Formula & Functional & Remark & Γ$_{edge}$ per path for hops along the step foot at 25 °C [s⁻¹] & Γ$_{edge}$ per path for hops along the step foot at 100 °C [s⁻¹] & Γ$_{edge}$ per path for hops along the step foot at 250 °C [s⁻¹] & Γ$_{edge}$ per path for hops along the step foot at 400 °C [s⁻¹] \\
\hline
Pt/Cu(111) (single adatom, B step, triangular microfacet) & transition-state theory on RPBE with r2SCAN+rVV10's prefactor & the same calculation in r2SCAN+rVV10 missed its lab check on barriers; the adatom is metastable, as it's lower once it enters or rearranges the surface & 13000 & 570000 & 4.1e+07 & 4.5e+08 \\